Crystal, System, Method, Remark, log10(R_W(110)/R_TiO2) for uptake at 150 °C, log10(R_W(110)/R_TiO2) for uptake at 250 °C
bare W(110) versus amorphous TiO2 with 4.1 OH per nm², "initial uptake of tetrakis(dimethylamido)hafnium after the inhibitor acetic acid (100 Pa; a layer with a one-molecule gap in each cell wherever it stays), precursor at 10 Pa", transition-state theory on rev-vdW-DF2//r2SCAN+rVV10 (no better than guessing on published processes), "this method missed its lab check on sticking probabilities; first steps on ideal surfaces, not a film's selectivity; one patch of a glass that a learned potential made; this approach missed its lab check on selectivity; uptake on TiO2 may be too high; uptake on W(110) is rough", -32.1, -27.3